Computed values

Within r²SCAN, a neutral Cd vacancy (V_Cd) (site 2 of 2) in Cd4SnS5 (space group I4/mmm) (supercell size: 50 atoms) is found to have an average outward relaxation of the first-neighbor shell around the defect of 0.170 Å and a largest host-atom relaxation distance of 0.199 Å.